First-principles data

| crystal | system | method | remark | infrared intensity (per cell, field normal to the surface) [km/mol] |
|---|---|---|---|---|
| amorphous SiO₂ with 4.1 OH/nm² | band of the antisymmetric deformation of CH3 bonded to C (mixed with the scissor of CH2 bonded to two C; 2 modes per cell) at the reacting site after the step O-H* + O-Si(nPr)Cl2* → (O)2Si(nPr)Cl* + HCl (earlier: Si(nPr)Cl3 binds at O-H and loses Cl as HCl), cell area 1.5 nm² | r2SCAN+rVV10 | not checked against measurements; one small patch, and a learned potential made the glass; the product may have lower forms | 3.0 |